DFT results

Task: estimate the CHGNet 0.3.0 (machine-learned potential) result for FeCoSi (Pnma, No. 62).
Answer: volume 10.7 Å3/atom

Q: What does CHGNet 0.3.0 (machine-learned potential) give for D022 titanium trialuminide?
A: The volume is 16.0 Å3/atom.